SnGeSi4N8 in Pm
functional: HSE03
remark: doubtful: it includes the strain energy of another functional's geometry
ΔH_mix relative to SnSi2N4 (Pm) and GeSi2N4 (Pm): 12.18 meV/atom